HSE06 run on V3Pd (Cmmm) finished: mean density of states in a window of roughly ±0.2 eV centred on E_F = 0.741 states/eV per atom, average v_F = 4.016 10⁵ m/s
PBEsol run on NaCaLaF6 (P3), -3% biaxial strain in the (0001) plane, other dimensions held finished: lowest optical-branch frequency at the BZ center (negative for an imaginary mode) = 94.24 cm^-1, average ε_∞ = 2.555, directionally averaged long-wavelength refractive index = 1.599, double refraction (n_e − n_o) = 0.030
r²SCAN+D3(BJ)-ATM run on CsGaSe2 (C2) (remark: doubtful) finished: directional harmonic mean hole mass ⟨1/m_h*⟩⁻¹ = 1.646 m_0
PET-OMAD-S (machine-learned potential) run on rhombohedral Sn2AsI (R-3m, no. 166) finished: bulk modulus = 36 GPa